Compound & Space group & Case & Theory & Result \\
\hline
hexagonal CeAgPb & P6$_{3}$mc & (10$\bar{1}$0) slab, thickness t = 8.4 Å & GGA-PBEsol & density of states within about 0.2 eV of the Fermi level 3.148 states/eV per atom; spin polarisation near the Fermi level 87.02 %; largest spin moment on one atom 0.847 μB \\
orthorhombic K$_{2}$S$_{3}$ & Cmc2$_{1}$ & (100) slab, thickness t = 7.2 Å & HSE & ionization potential 5.2 eV \\
trigonal Rh$_{3}$NiAl$_{6}$ & P3m1 & - & GGA-PBEsol & density of states within about 0.4 eV of the Fermi level 0.469 states/eV per atom \\
Zr5Al3N & P63/mcm & Ge substituting for Al, 1 in 12 & r2SCAN-L & density of states within about 0.4 eV of the Fermi level 0.683 states/eV per atom \\